DFT results

## Al$_{6}$HfTi (P4/mmm)
GGA-PBEsol results
incompressibility: 111 GPa